When a hydroxyl's O at interstitial H (charge -1; with two electrons trapped on metals) in amorphous phase of In-Ga-Zn-O with 1:4:1 cation stoichiometry is calculated with DFT (r2SCAN) (remark: such values missed their lab check; a learned potential made the glass; some sites may ionize in a larger cell; some sites include a lasting rearrangement of the glass; most sites are probably less stable than at charge +1), the mean magnitude of the ¹⁷O quadrupolar coupling constant C_Q over 8 sites is 5.98 MHz, the smallest absolute ¹⁷O quadrupole coupling constant C_Q among 8 sites is 4.54 MHz, the max abs(C_Q) of ¹⁷O over 8 sites is 7.61 MHz and the 1σ variation over 8 sites in the unsigned ¹⁷O NMR quadrupolar coupling C_Q is 1.11 MHz. When the O atom (of those within 4 Å) whose 1s level changes most at an O vacancy (charge 0) in amorphous phase of In-Ga-Zn-O with 2:1:1 cation stoichiometry is calculated with DFT (r2SCAN) (remark: such values missed their lab check; a learned potential made the glass; some sites may ionize in a larger cell; some sites include a lasting rearrangement of the glass), the mean magnitude of the ¹⁷O quadrupolar coupling constant C_Q over 27 sites is 3.31 MHz, the smallest absolute ¹⁷O quadrupole coupling constant C_Q among 27 sites is 1.72 MHz, the max abs(C_Q) of ¹⁷O over 27 sites is 5.88 MHz, the 1σ variation over 27 sites in the unsigned ¹⁷O NMR quadrupolar coupling C_Q is 1.26 MHz, the site-averaged magnitude of C_Q for ¹⁷O coordinated to 2 In and 1 Ga (4 sites) is 3.93 MHz and the size of the quadrupole coupling C_Q of ¹⁷O (mean over the 5 sites where it's bonded to 2 In, 1 Ga and 1 Zn) is 2.86 MHz. When the O atom (of those within 4 Å) whose 1s level changes most at an O vacancy (charge +2) in amorphous InGaZnO4 of low density (4.75 g/cm³) is calculated with HSE06 on r2SCAN geometries (remark: such values missed their lab check; a learned potential made the glass; some sites aren't minima in HSE06; some sites include a lasting rearrangement of the glass), the site-averaged magnitude of C_Q for ¹⁷O coordinated to 3 In and 1 Zn (3 sites) is 3.73 MHz, the site-averaged magnitude of C_Q for ¹⁷O coordinated to 1 In and 2 Ga (4 sites) is 6.01 MHz and the size of the quadrupole coupling C_Q of ¹⁷O (mean over the 5 sites where it's bonded to 1 In, 1 Ga and 1 Zn) is 5.55 MHz. We ran HSE06 on r2SCAN geometries on a hydroxyl's O at interstitial H (charge -1; with two electrons trapped on metals) in In<sub>2</sub>O<sub>3</sub> (amorphous) (remark: such values missed their lab check; a learned potential made the glass; most sites may ionize in a larger cell; some sites aren't minima in HSE06; most sites include a lasting rearrangement of the glass; most sites are probably less stable than at charge +1) and found that its mean magnitude of the ¹⁷O quadrupolar coupling constant C_Q over 16 sites is 4.98 MHz, its smallest absolute ¹⁷O quadrupole coupling constant C_Q among 16 sites is 3.32 MHz, its max abs(C_Q) of ¹⁷O over 16 sites is 6.31 MHz and its 1σ variation over 16 sites in the unsigned ¹⁷O NMR quadrupolar coupling C_Q is 0.89 MHz. We ran DFT (r2SCAN) on a hydroxyl's O at interstitial H (charge +1) in amorphous phase of In-Ga-Zn-O with 2:2:1 cation stoichiometry (remark: such values missed their lab check; a learned potential made the glass; some sites include a lasting rearrangement of the glass) and found that its mean magnitude of the ¹⁷O quadrupolar coupling constant C_Q over 32 sites is 5.56 MHz, its smallest absolute ¹⁷O quadrupole coupling constant C_Q among 32 sites is 2.76 MHz, its max abs(C_Q) of ¹⁷O over 32 sites is 7.32 MHz, its 1σ variation over 32 sites in the unsigned ¹⁷O NMR quadrupolar coupling C_Q is 0.93 MHz, its size of the quadrupole coupling C_Q of ¹⁷O (mean over the 3 sites where it's bonded to 2 Ga) is 5.76 MHz and its site-averaged magnitude of C_Q for ¹⁷O coordinated to 1 Ga and 1 Zn (3 sites) is 6.36 MHz. When the O atom (of those within 4 Å) whose 1s level changes most at an O vacancy (charge +2) in amorphous In-Ga-Zn oxide (In:Ga:Zn = 3:1:2) is calculated with LAK on r2SCAN geometries (remark: such values missed their lab check; a learned potential made the glass; some sites include a lasting rearrangement of the glass), the mean magnitude of the ¹⁷O quadrupolar coupling constant C_Q over 21 sites is 3.49 MHz, the smallest absolute ¹⁷O quadrupole coupling constant C_Q among 21 sites is 1.86 MHz, the max abs(C_Q) of ¹⁷O over 21 sites is 5.76 MHz, the 1σ variation over 21 sites in the unsigned ¹⁷O NMR quadrupolar coupling C_Q is 1.14 MHz, the size of the quadrupole coupling C_Q of ¹⁷O (mean over the 3 sites where it's bonded to 2 In, 1 Ga and 1 Zn) is 3.04 MHz and the site-averaged magnitude of C_Q for ¹⁷O coordinated to 2 In and 2 Zn (3 sites) is 2.64 MHz. When the O atom (of those within 4 Å) whose 1s level changes most at an O vacancy (charge 0) in amorphous In-Ga-Zn oxide (In:Ga:Zn = 3:1:1) is calculated with LAK on r2SCAN geometries (remark: such values missed their lab check; a learned potential made the glass; some sites may ionize in a larger cell; some sites include a lasting rearrangement of the glass), the mean magnitude of the ¹⁷O quadrupolar coupling constant C_Q over 16 sites is 2.86 MHz, the smallest absolute ¹⁷O quadrupole coupling constant C_Q among 16 sites is 0.90 MHz, the max abs(C_Q) of ¹⁷O over 16 sites is 4.95 MHz, the 1σ variation over 16 sites in the unsigned ¹⁷O NMR quadrupolar coupling C_Q is 1.28 MHz, the size of the quadrupole coupling C_Q of ¹⁷O (mean over the 3 sites where it's bonded to 3 In) is 4.46 MHz and the site-averaged magnitude of C_Q for ¹⁷O coordinated to 3 In and 1 Ga (3 sites) is 2.30 MHz. We ran LAK on r2SCAN geometries on a hydroxyl's O at interstitial H (charge -1; with two electrons trapped on metals) in amorphous Ga2O3 (remark: such values missed their lab check; a learned potential made the glass; most sites include a lasting rearrangement of the glass; most sites are probably less stable than at charge +1) and found that its mean magnitude of the ¹⁷O quadrupolar coupling constant C_Q over 16 sites is 6.28 MHz, its smallest absolute ¹⁷O quadrupole coupling constant C_Q among 16 sites is 3.99 MHz, its max abs(C_Q) of ¹⁷O over 16 sites is 7.52 MHz and its 1σ variation over 16 sites in the unsigned ¹⁷O NMR quadrupolar coupling C_Q is 0.99 MHz. When the O atom (of those within 4 Å) whose 1s level changes most at interstitial H (charge -1) in amorphous Ga-Zn oxide (Ga:Zn = 1:1) is calculated with LAK on r2SCAN geometries (remark: such values missed their lab check; a learned potential made the glass; some sites include a lasting rearrangement of the glass; most sites probably have a lower form), the mean magnitude of the ¹⁷O quadrupolar coupling constant C_Q over 8 sites is 3.85 MHz, the smallest absolute ¹⁷O quadrupole coupling constant C_Q among 8 sites is 1.86 MHz, the max abs(C_Q) of ¹⁷O over 8 sites is 5.09 MHz and the 1σ variation over 8 sites in the unsigned ¹⁷O NMR quadrupolar coupling C_Q is 0.96 MHz. When a hydroxyl's O at interstitial H (charge +1) in amorphous phase of In-Ga-Zn-O with 4:2:3 cation stoichiometry is calculated with DFT (r2SCAN) (remark: such values missed their lab check; a learned potential made the glass; some sites aren't minima in HSE06; some sites include a lasting rearrangement of the glass), the site-averaged magnitude of C_Q for ¹⁷O coordinated to 1 In and 2 Zn (6 sites) is 5.47 MHz. When the O atom (of those within 4 Å) whose 1s level changes most at an O vacancy holding one H (charge +1) in amorphous phase of In-Ga-Zn-O with 1:1:2 cation stoichiometry is calculated with LAK on r2SCAN geometries (remark: such values missed their lab check; a learned potential made the glass; some sites include a lasting rearrangement of the glass), the mean magnitude of the ¹⁷O quadrupolar coupling constant C_Q over 17 sites is 3.45 MHz, the smallest absolute ¹⁷O quadrupole coupling constant C_Q among 17 sites is 1.67 MHz, the max abs(C_Q) of ¹⁷O over 17 sites is 5.61 MHz and the 1σ variation over 17 sites in the unsigned ¹⁷O NMR quadrupolar coupling C_Q is 1.27 MHz. We ran LAK on r2SCAN geometries on a hydroxyl's O at interstitial H (charge -1; with two electrons trapped on metals) in a-In-Ga-O (cation ratio In:Ga = 1:1) (remark: such values missed their lab check; a learned potential made the glass; some sites may ionize in a larger cell; some sites aren't minima in HSE06; most sites include a lasting rearrangement of the glass; most sites are probably less stable than at charge +1) and found that its site-averaged magnitude of C_Q for ¹⁷O coordinated to 1 In and 1 Ga (3 sites) is 6.34 MHz and its site-averaged magnitude of C_Q for ¹⁷O coordinated to 1 In and 2 Ga (3 sites) is 4.96 MHz.